Computed values

HSE06 hybrid DFT gives the (010) InGaAl3Sb5 surface (space group Imm2) (t_film = 8.8 Å) an IP of 5.09 eV.
SCAN+rVV10 gives the (100) Cd6SSe4Te surface (space group C2) (t_film = 19.4 Å) an IP of 5.87 eV.
r2SCAN meta-GGA gives the (11-20) surface of Cd4SnS3Te2 (space group R3m) (8.3 Å film) an IP of 5.43 eV.
HISS gives the (100) BaCuCoF6 surface (space group C2) (t_film = 11.2 Å) an IP of 7.98 eV.
r2SCAN meta-GGA gives a 2D sheet of HfSeTe (space group C2/m) (3-layer-thick film) an IP of 5.04 eV.
sX-LDA predicts that the (110) MgCd2Te3 surface (space group Cmc21) (t_film = 13.5 Å) has an IP of 6.07 eV.
WC gives Cr substituting for W in a sheet of WMo2S6 (1 in 4) an IP of 5.88 eV.
TM predicts that the (101) rutile magnesium fluoride surface (t_film = 12.8 Å) has an IP of 8.37 eV.
r2SCAN+rVV10 predicts that the (100) surface of KNa2CrO4 (space group I-42m) (8.6 Å film) has an IP of 3.89 eV.
r2SCAN meta-GGA predicts that the (100) KTlS surface (space group P21/m) (t_film = 5.6 Å) has an IP of 3.59 eV.
HSE06 hybrid DFT gives the (101) Tl2PtCl4Br2 surface (space group I4/mmm) (t_film = 22.8 Å) an IP of 7.38 eV.
HSE06 hybrid DFT predicts that the (001) surface of Sr5Se4Te (space group I4/m) (9.4 Å film) has an IP of 5.01 eV.
r2SCAN meta-GGA gives the (100) FrNa2AsS4 surface (space group I-42m) (t_film = 3.6 Å) an IP of 5.56 eV.
DFT (PBEsol) predicts that the (010) surface of LaBiO2Se (space group P21/m) (6.1 Å film) has an IP of 4.30 eV.
HSE06 hybrid DFT predicts that the (100) surface of InSeO3F (space group P-1) (8.2 Å film) has an IP of 8.59 eV.
HSE06 hybrid DFT predicts that the (100) Zr2TiGeO8 surface (space group Cmmm) (t_film = 9.9 Å) has an IP of 8.62 eV.
r2SCAN meta-GGA predicts that the (110) InAlP2 surface (space group I-42d) (t_film = 8.0 Å) has an IP of 5.79 eV.
r2SCAN+D3(BJ) gives the (010) surface of MgZn3S4 (space group Cm) (7.7 Å film) an IP of 6.52 eV.
r2SCAN meta-GGA predicts that neutral Vac_Mn in a sheet of MnTeMoO6 (supercell of 36 atoms) (remark: doubtful) has an IP of 6.43 eV.
r2SCAN meta-GGA predicts that the (010) Ga2Al3As4Sb surface (space group Imm2) (t_film = 6.1 Å) has an IP of 5.05 eV.
DFT (PBEsol) gives the (100) KCaAs surface (space group P4/nmm) (t_film = 12.7 Å) an IP of 3.49 eV.
DFT-LDA predicts that the (11-20) wurtzite cadmium oxide surface (t_film = 14.5 Å) has an IP of 6.24 eV.
PBEsol+D3 predicts that the (110) NaAuC2 surface (space group P4/mmm) (t_film = 7.9 Å) has an IP of 5.52 eV.
HSE06 hybrid DFT gives the (11-20) surface plane of potassium tantalate (KTaO3) (space group R-3) (t_film = 10.9 Å) an IP of 7.42 eV.
HSEsol gives the (010) monoclinic ruthenium tetraphosphide surface (t_film = 9.3 Å) an IP of 5.65 eV.
HSE06 hybrid DFT gives the (010) Ba3MgGe2 surface (space group Ibam) (t_film = 23.0 Å) an IP of 2.14 eV.
r2SCAN meta-GGA predicts that a 2D sheet of Hf2SnSe6 has an IP of 6.18 eV.
DFT (PBEsol) gives the (010) Mg2Pb2Se3Te surface (space group P1) (t_film = 8.3 Å) an IP of 4.89 eV.
DFT-LDA predicts that a film, in (100) orientation, of SrTiN2 (approximately 10 Å thick, with Hf on the outermost Ti sites) has an IP of 3.27 eV.
rVV10 gives a 2D sheet of ThOHCl (space group R-3m) (3-layer-thick film) an IP of 7.79 eV.
HSE06 hybrid DFT predicts that the (100) surface of LiSrBi (space group Pnma) (16.2 Å film) has an IP of 3.98 eV.
BEEF-vdW gives the (001) scheelite-type gadolinium vanadate surface (t_film = 5.6 Å) an IP of 7.47 eV.